DFT results

Task: estimate the ωB97X-D3(BJ) result for the gas-phase oxidative addition CoCl2 + SiH2Cl2 → Co(SiH2Cl)Cl3 (remark: a species has a lower, rearranged form; a species is a high-lying sextet, not what would really form).
Answer: r_Si–Cl (broken bond, product geometry) 3.61 Å, Mayer bond order (MBO) of the cleaved Si–Cl bond in the product 0.03, d(Co–Si) of the new bond in the product 2.83 Å, Mayer bond order of the new Co-Si bond in the product 0.32, d(Co–Cl) of the new bond in the product 2.10 Å and Mayer bond order of the new Co-Cl bond in the product 1.13

Task: estimate the ωB97X-D3(BJ) result for the reactant complex of the gas-phase ligand exchange CuCl + Si(CH3)3(N(CH3)2) → Cu(N(CH3)2) + SiCl(CH3)3 (singlet).
Answer: Si-Cl internuclear distance for the bond formed in going from reactants to products 4.63 Å and Mayer bond order for the silicon–chlorine bond established in the course of the reaction 0.00

Task: estimate the ωB97X-D3(BJ) result for the gas-phase TS for protolytic formation of SiCl$_{3}$OC(CH$_{3}$)(O) from SiCl$_{4}$ and CH$_{3}$C(O)OH with release of HCl (singlet path).
Answer: d(Si–Cl) of the breaking bond 2.56 Å, Si-Cl Mayer bond order (breaking bond) 0.51, d(H–O) of the breaking bond 1.15 Å, H-O Mayer bond order (breaking bond) 0.54, forming Si–O bond length 1.72 Å and Mayer bond order of the incipient Si···O bond 0.90

Task: estimate the ωB97X-D3(BJ) result for the gas-phase ligand-exchange reaction SiHCl$_{3}$ + SnCl$_{4}$ → SiCl$_{4}$ + SnHCl$_{3}$.
Answer: length of the newly formed Si–Cl bond in the first product 2.02 Å, Si-Cl Mayer BO (bond formed, product 1) 1.25, Si Hirshfeld charge (first product) 0.34 e, new Sn–H bond length in the second product 1.69 Å, Mayer bond order (MBO) of the newly formed Sn–H bond in the second product 0.91 and charge on the tin centre in the second product by Hirshfeld partitioning 0.55 e